{"formula": "tetragonal (P42/nmc) ZrO2 with Ge on 3.12% of the cation sites and Sn on 3.12% of the cation sites", "case": "stress-free, one quasi-random Zr30GeSnO64 cell", "xc": "DFT-LDA", "remark": "not checked against measurements", "⟨ε∞⟩": 5.54}